Simulation summary

r²SCAN run on non-crystalline Ga-Zn oxide of metal composition Ga:Zn = 2:1, Ga atom (bonded to 4 O at 1.80 to 1.89 Å), melt-quench model no. 5, without defects (remark: such values missed their lab check; a learned potential made the glass; the sign means little, as η is near 1) finished: quadrupole coupling C_Q of ⁷¹Ga = -15.9 MHz, field-gradient asymmetry η = 0.92